formula, space group, system, method, remark, result
Mo7V2, P-3m1, "neutral vanadium-site vacancy, 36-atom cell", PBEsol, -, density of states N(E) averaged over approximately E_F ± 0.4 eV 0.674 states/eV per atom
SrAl2Te4, P4/nbm, "(100) surface, 12.3 Å film", PET-OMat-S (machine-learned potential), -, surface energy σ 0.13 J/m^2
InFe4Ta, F-43m, "neutral antisite In on the Fe sublattice, 24-atom cell, from the pure elements", TPSS, doubtful: it includes the strain energy of another functional's geometry, E_form 1.55 eV
(111) Sc6Mg2N surface, Fm-3m, 5.2 Å film, PBEsol, -, surface energy σ 1.27 J/m^2
Mn4NbZr, P-3m1, -, r²SCAN, -, total magnetic moment per atom 1.66 Bohr magnetons per atom
GaAlHgSe2, C2/m, -, AM05, doubtful: it includes the strain energy of another functional's geometry, formation enthalpy -0.45 eV atom⁻¹
GaMn3Hf3Sb2, P-62m, -, PET-OMat-S (machine-learned potential), -, elastic tensor component C44 10.32 GPa; ω_max(Γ) of the simulation cell 235.0 cm-1; polycrystalline Poisson's ratio ν (Hill average) 0.460; isotropic aggregate V_P 3.711 km/s; transverse elastic wave velocity in the polycrystal 1.016 km/s; θ_D from the mean sound velocity 129.1 K
Na8Rb2Cs2AsP3, Fmm2, -, SevenNet-0 (machine-learned potential), doubtful: it relaxed to a cell whose proportions differ from the given one's by over 8%, V/N 32.7 A^3/atom
Ni4MgO8, R-3m, "S at the O position (3-fold site), 1 in 16", r²SCAN, not the ground state, substitution energy 1.22 eV
(100) Gd2S3-type Sc2O3 surface, -, 8.4 Å film, mBEEF, -, ionization potential (IP) 6.85 eV
Ta4IrRhNi16, P-1, -, HSE06, "doubtful: the average over energy may be far from the value at the Fermi level itself, and can even change the other way", density of states N(E) averaged over approximately E_F ± 0.4 eV 0.577 states/eV per atom
SrAuCuGe2, I-4m2, "(100) surface, 4.3 Å film", LDA, -, density of states N(E) averaged over approximately E_F ± 0.2 eV 0.614 states/eV per atom
CuBSe2, Pna2_1, -, PBEsol, -, transverse elastic wave velocity in the polycrystal 3.052 km/s; θ_D from the mean sound velocity 396.1 K
(11-20) VLiSe2 surface, R3m, 13.4 Å film, LDA, doubtful: it includes the strain energy of another functional's geometry, surface energy σ 1.08 J/m^2
Pt7Cu5, P4mm, -, WC, doubtful: it includes the strain energy of another functional's geometry, formation enthalpy -0.09 eV atom⁻¹
Sc5PS4, Immm, -, MACE-MPA-0 (machine-learned potential), -, lowest zone-centre optic mode frequency (negative when imaginary) 94.00 cm-1